{"formula": "α-Al2O3", "sg": "R-3c", "case": "F on O's site next to a vacancy of O, net spin 0 μB at charge +3 and 1 μB at charge +2, in a metastable form at charge +3", "xc": "r2SCAN", "remark": "the pair isn't bound at some charges", "mass-weighted displacement ΔQ between the charge states (+3/+2) [amu^½ Å]": 1.86, "largest displacement of an atom between the charge states (+3/+2) [Å]": 0.20}
{"formula": "AlN (aluminum nitride)", "case": "Cd-on-Al substitution (Cd_Al), charge 0, spin 1/2, about C3v symmetry, nucleus: N with 4 Al at 1.91 to 1.92 Å, 5.22 Å from the atom with the most spin", "xc": "HSE06", "net p spin on the atom (in its PAW sphere) [electrons]": 0.009}